Calculated properties

* trigonal Ni2Al3 (P-3m1, no. 164), La diffusion by exchange with a vacancy, replacing nickel, with a nickel-site vacancy as its partner: r2SCAN meta-GGA μ(La) at the transition state 0 Bohr magnetons, relaxation volume at the saddle point 16.4 Å³, closest La-Ni contact in the saddle-point configuration 2.62 Å, closest La-Al contact in the saddle-point configuration 3.15 Å